formula & space group & system & functional & remark & result & experimental value \\
\hline
Hg$_{2}$SeTe & P3m1 & (11$\bar{2}$0) face, 6.9 Å thick layer & PET-OMat-S (machine-learned potential) & doubtful: the cell's symmetry or starting geometry may have kept it from a lower structure & γ$_{surf}$ 0.08 J m-2 & - \\
C$_{4}$PbSi$_{3}$ & P3m1 & - & DFT-PBEsol & - & Debye temperature from elastic wave velocities 678.2 K & - \\
Sb$_{4}$Se$_{3}$Te$_{3}$ & Cm & 2D sheet, 3 monolayers & r2SCAN+D3(BJ) & doubtful & ionization potential 4.58 eV & - \\
wurtzite CdTe & - & (10$\bar{1}$0) face, 4.0 Å thick layer & DFT-PBE & - & theoretical energy gap 1.69 eV & CdTe (hexagonal, P63mc): optical gap = 1.41 eV (SILAR-grown polycrystalline film, 272 nm thick, grain size about 22 nm) \\
Fe$_{2}$P$_{2}$S$_{3}$Se$_{3}$ & Cm & - & rVV10 & - & cell volume per atom 21.2 Å^3/atom & - \\
C14 Laves phase NbFe2 & P63/mmc & Hf substituting for Nb, 25% Hf & DFT-PBEsol & doubtful & mean density of states in a window of roughly ±0.4 eV centred on E$_{F}$ 1.286 states/eV per atom; electron spin polarization in an energy window around E$_{F}$ -0.49 %; total spin moment m$_{s}$ of the cell 1.888 Bohr magnetons; largest on-site spin moment 0.908 Bohr magnetons & - \\
ScLuO3 & C2/m & (001) surface, 17.6 Å film & DFT-PBE & - & γ$_{surf}$ 0.93 J m-2 & - \\
MoSeTe & P6$_{3}$mc & 2D sheet, 2 monolayers & rev-vdW-DF2 & - & cleavage energy 0.43 J m-2 & - \\
IrLi$_{2}$O$_{6}$Re & R3 & neutral iridium-on-lithium antisite (IrLi) (site 1 of 2), periodic cell with 40 atoms & DFT-PBEsol & - & mean radial displacement of the defect's first coordination shell (positive outward) -0.044 Å; largest displacement magnitude among host-lattice atoms 0.134 Å & - \\
GeMg$_{2}$O$_{6}$Si & Cm & - & revPBE & doubtful: it includes the strain energy of another functional's geometry & ΔH$_{f}$ -2.17 eV/atom & - \\
NaCl-type BiLu & - & (001) face, 12.3 Å thick layer & optB86b-vdW & - & E$_{vac}$ − E$_{F}$ 4.21 eV & - \\
Ga$_{4}$MgO$_{8}$Zn & F$\bar{4}$3m & - & DFT-PBE & - & Debye temperature from elastic wave velocities 562.3 K; reciprocal of the direction-averaged inverse hole effective mass 2.765 m₀ & - \\
HfSi$_{2}$Zr & Pmc2$_{1}$ & - & BLYP & - & mean density of states in a window of roughly ±0.2 eV centred on E$_{F}$ 0.253 states/eV per atom & - \\
HfZr5N6 & C2/m & (010) surface, 9.6 Å film & DFT-PBEsol & - & nearest-neighbor distance averaged over all atoms 2.192 Å; extent of the slab's atomic coordinates along the surface normal 7.845 Å; minimum atomic pair distance r$_{min}$ 2.139 Å & - \\
Pb$_{4}$S$_{4}$SeSn & I4mm & - & r2SCAN+rVV10 & - & CBM effective mass 0.24 m₀ & - \\
Bi$_{4}$S$_{3}$Te$_{3}$ & - & phosphorus at the sulfur position (PS) (3-fold site) in a sheet, on 1 of 6 sublattice sites & DFT-r2SCAN & - & total spin moment m$_{s}$ of the cell 1 Bohr magnetons; largest on-site spin moment 0.262 Bohr magnetons & - \\
Mo$_{2}$N$_{5}$W$_{3}$ & Cm & neutral boron in an interstitial position (B$_{\mathrm{i}}$), periodic cell with 30 atoms & DFT (LDA) & - & mean density of states in a window of roughly ±0.4 eV centred on E$_{F}$ 0.408 states/eV per atom & - \\
AlIn$_{2}$P$_{3}$ & P3m1 & neutral phosphorus-on-aluminum antisite (PAl), periodic cell with 24 atoms & DFT-PBEsol & - & mean radial displacement of the defect's first coordination shell (positive outward) -0.014 Å; largest displacement magnitude among host-lattice atoms 0.174 Å & - \\
CdMgTe$_{2}$ & P3m1 & neutral magnesium vacancy (VMg), periodic cell with 36 atoms & r2SCANh & - & theoretical widest DOS gap near the Fermi level E$_{F}$ 1.875 eV; theoretical HOMO-LUMO gap 0.236 eV; total spin moment m$_{s}$ of the cell 2 Bohr magnetons; largest on-site spin moment 0.176 Bohr magnetons & - \\
Hf2Pd & I4/mmm & (100) surface, 9.8 Å film & r2SCAN+D3(BJ) & - & E$_{vac}$ − E$_{F}$ 3.69 eV & - \\
HgSeSnTe & R3m & 2D sheet, 1 monolayer & PBEsol+D3 & - & theoretical energy gap 0.15 eV & - \\
Ga2Al3P5 & Cm & neutral Ga vacancy (site 1 of 2), 30-atom cell & DFT-r2SCAN & - & total spin moment m$_{s}$ of the cell 3.001 Bohr magnetons; largest on-site spin moment 0.302 Bohr magnetons & - \\
F$_{2}$LaN$_{2}$V & Imma & - & DFT-PBE & doubtful: it includes the strain energy of another functional's geometry & ΔH$_{f}$ -2.10 eV/atom & - \\
Hf2TiNb3N6 & P3m1 & neutral N vacancy (site 5 of 6), 48-atom cell & DFT-PBE & - & mean density of states in a window of roughly ±0.4 eV centred on E$_{F}$ 0.345 states/eV per atom & - \\
Sr2HfTiO6 & I4/m & neutral O vacancy (4-fold site), 30-atom cell & DFT-PBEsol & - & mean radial displacement of the defect's first coordination shell (positive outward) 0.039 Å; largest displacement magnitude among host-lattice atoms 0.109 Å & - \\
Al$_{3}$AsGa$_{5}$N$_{3}$Sb$_{4}$ & P3m1 & - & DFT (LDA) & - & cell volume per atom 20.1 Å^3/atom & - \\
alpha-cristobalite SiO2 & P43212 & (001) surface, 8.8 Å film & DFT-HSE06 & - & theoretical energy gap 5.31 eV & bulk SiO2 (amorphous, fused silica): band gap = 8.9 eV \\
CoRh & P6$_{3}$/mmc & - & DFT-PBEsol & - & ΔH$_{f}$ 0.08 eV/atom & - \\
Ti2Ag & I4/mmm & (110) surface, 16.1 Å film & DFT-PBE & - & E$_{vac}$ − E$_{F}$ 3.85 eV & - \\
GaRu$_{3}$ & I4/mmm & - & DFT-PBEsol & - & ΔH$_{f}$ 0.02 eV/atom & - \\
HfN$_{2}$Zr & P$\bar{1}$ & chlorine at the nitrogen position (ClN) (next to 4 Hf and 2 Zr), on 1 of 16 sublattice sites & DFT-PBE & - & mean density of states in a window of roughly ±0.4 eV centred on E$_{F}$ 0.335 states/eV per atom & - \\
Al$_{4}$MoTi & Amm2 & silicon at the aluminum position (SiAl) (site 3 of 4), on 1 of 24 sublattice sites & DFT-r2SCAN & - & mean density of states in a window of roughly ±0.4 eV centred on E$_{F}$ 0.552 states/eV per atom & - \\